With PBEsol, we obtain for AlB₄As₅ in Imm2 a cell volume per atom of 15.3 Å³ per atom.